Computed values

- thermal ALD of NiSi on Ni/Si-terminated NiSi(010) (axes b < a < c) from Ni(PF3)4, then Si2H6, doses: 10 Pa for 2 s then 100 Pa for 10 s, with 5 s purges: a mean-field microkinetic model on optB88-vdW//rev-vdW-DF2 (worse than guessing on published processes) (remark: this model missed its lab check; no growth of NiSi; that may be false, as this functional puts deposition too far uphill) net per-cycle Ni growth at 400 °C 0.00 atoms/nm², net per-cycle Si growth at 400 °C 0.00 atoms/nm²
- thermal ALD of Ni on Ni(111) from Ni(tmeda)Cl2, then HI, then H2, doses: 10 Pa for 2 s then 100 Pa for 10 s then 100 Pa for 10 s, with 5 s purges, tmeda: tetramethylethylenediamine: a mean-field microkinetic model on r2SCAN+rVV10//rev-vdW-DF2 (worse than guessing on published processes) (remark: this model missed its lab check; the model has no sink for the precursor's carbon, so any that stays limits growth; the precursor may be bound too weakly, as this method favours another spin; no growth of Ni; that may be false, as this functional puts deposition too far uphill) net per-cycle Ni growth at 100 °C 0.0052 atoms/nm², net per-cycle Ni growth at 200 °C 0.00 atoms/nm²